| compound | symmetry | theory | result |
|---|---|---|---|
| Pb2BiTaO6 | R-3 | MACE-MPA-0 (machine-learned potential) | polycrystalline shear modulus in the Voigt-Reuss-Hill approximation 34.87 GPa; VRH Young's modulus 93.76 GPa; elastic constant C11 148.0 GPa; elastic constant C12 93.95 GPa; elastic constant C13 65.42 GPa; elastic constant C33 160.0 GPa |
| GeHgSTe | P4/mmm | DFT (PBEsol) | volume 23.6 Å³/atom |